Relaxed structures from a DFT study of the aqueous cleavage of the Zr-O bond of Zr(OH)3-OZr(OH)3 (a cluster model of ZrO2) by acid hydrolysis with H3O⁺; 4 further explicit waters, hydrolysis

They can include metastable forms and fragments. Learned potentials proposed many of the starting structures.

The reactants' complex (17 H, 12 O and 2 Zr atoms, charge +1, singlet), relaxed in B3LYP-D4 in a continuum of water:
31
pbc="F F F"
O -1.215 3.923 -0.816
Zr -0.493 2.14 -0.406
O 0.51 1.814 -2.141
O 1.014 2.143 0.9
O -1.186 0.159 -0.523
Zr -0.99 -1.488 0.944
O 1.054 -0.538 1.367
O -0.411 -3.114 1.897
O -2.784 -2.138 0.34
O -2.039 2.069 1.277
O 0.128 -2.316 -0.865
O 3.182 -1.067 -0.186
O 1.543 -0.628 -2.355
O -1.619 -0.231 2.436
H -2.063 4.268 -1.129
H 0.61 2.437 -2.875
H 1.166 2.812 1.584
H 1.842 -0.828 0.831
H 0.269 -3.783 2.041
H -3.45 -1.663 -0.176
H -1.944 1.223 1.826
H -2.088 2.817 1.892
H 2.729 -0.93 -1.051
H 0.626 -1.695 -1.472
H 1.093 0.451 1.356
H -1.505 -0.123 -1.395
H 0.709 -3.077 -0.709
H 1.173 0.303 -2.354
H 1.741 -0.85 -3.277
H -1.094 -0.106 3.241
H 3.492 -1.985 -0.204

The products' complex (17 H, 12 O and 2 Zr atoms, charge +1, singlet), relaxed in B3LYP-D4 in a continuum of water:
31
pbc="F F F"
O -2.652 2.732 0.959
Zr -1.519 1.356 0.052
O -1.675 2.916 -1.679
O 0.348 1.954 0.587
O -0.873 0.238 -1.549
Zr 2.307 -1.898 0.42
O 3.697 -1.912 -1.022
O 0.487 -1.846 -0.91
O 1.918 -3.863 0.477
O -3.591 0.618 -0.722
O 0.751 -1.239 1.924
O -1.543 -0.175 1.403
O 3.532 -1.793 2.004
O 2.246 0.314 -0.044
H -3.301 3.381 0.655
H -1.056 2.871 -2.425
H 0.566 2.623 1.251
H 4.146 -1.176 -1.459
H -0.137 -2.586 -0.87
H 1.323 -4.391 -0.073
H -4.383 1.173 -0.646
H -3.669 0.13 -1.557
H 1.052 -0.841 2.755
H -0.162 -0.843 1.715
H 1.516 0.966 0.225
H -1.116 0.299 -2.482
H 3.316 -1.738 2.945
H -0.044 -1.019 -1.181
H -1.788 3.857 -1.469
H 2.611 0.624 -0.886
H -2.308 -0.734 1.603

The reactants' complex (17 H, 12 O and 2 Zr atoms, charge +1, singlet), relaxed in B3LYP-D4 in a continuum of water:
31
pbc="F F F"
O -1.483 2.005 -1.292
Zr 0.293 1.892 -0.319
O 1.505 1.759 -2.307
O 2.32 1.273 0.575
O 0.256 -0.224 -0.722
Zr 0.438 -2.036 0.484
O 2.121 -1.222 1.309
O 0.019 -3.556 1.703
O -1.674 -2.269 -0.357
O -0.46 1.765 1.567
O 1.237 -3.081 -1.015
O 0.9 3.767 -0.381
O -3.094 -0.108 -0.853
O -0.732 -0.793 2.041
H -1.899 2.824 -1.597
H 2.166 2.447 -2.485
H 2.668 1.829 1.289
H 2.387 -1.385 2.225
H -0.599 -3.713 2.429
H -2.22 -1.448 -0.564
H -0.687 0.206 1.914
H -0.037 2.186 2.329
H 1.512 4.387 -0.796
H 1.922 0.914 -2.543
H 2.32 0.32 0.916
H 0.013 -0.435 -1.637
H 0.95 -3.869 -1.496
H -2.53 0.689 -1.053
H -3.683 -0.207 -1.616
H -1.665 -1.018 2.169
H -2.264 -2.899 0.083
